First-principles data

Compound & Symmetry & Functional & E$_{f}$ [eV per atom] \\
\hline
monoclinic V$_{4}$Co$_{2}$Ni$_{3}$Si$_{3}$ & No. 5 & r²SCAN & -0.46 \\
tetragonal YBiO$_{2}$Br$_{2}$ & No. 129 & r2SCAN+rVV10 & -2.28 \\
hexagonal YbBeSi & No. 194 & r²SCAN & -0.53 \\
triclinic KWSbO$_{6}$ & No. 1 & r²SCAN & -2.00 \\
ScNi2Si & P63/mmc & r²SCAN & -0.75 \\
orthorhombic TaVMo$_{2}$B$_{4}$ & No. 38 & r²SCAN & -0.71 \\
hexagonal ZrNiGa & No. 189 & GGA-PBE & -0.66 \\
SrAg2Se2 & I4/mmm & HSEsol & -0.95 \\
tetragonal Na$_{2}$TlCrO$_{4}$ & No. 121 & r2SCAN+U & -1.74 \\
orthorhombic IrAu$_{2}$Zn$_{3}$ & No. 38 & r²SCAN & -0.22 \\
rhombohedral Li$_{2}$CaBeN$_{2}$ & No. 166 & r²SCAN & -0.84 \\
trigonal VWCl$_{6}$ & No. 162 & r2SCAN+U+rVV10 & -1.24 \\